First-principles data

* interstitial H near the a-Al2O3/a-InGaZn4O7 interface, 2.1 Å into the amorphous InGaZn4O7 from interface 2, bonded to 1 O at charge +1, bonded to 1 O at charge -1: HISS (remark: one site in one model; shallow levels aren't counted) charge state stable throughout the band gap of amorphous InGaZn4O7 1 e
* substitutional aluminum (Al_Zn) with additional hydrogen near the a-HfO2/a-InGaZn4O7 heterointerface, 6.8 Å into the amorphous InGaZn4O7 from interface 1: hybrid DFT (HSE06) (remark: one site in one model; shallow levels aren't counted) charge state stable throughout the band gap of amorphous InGaZn4O7 2 e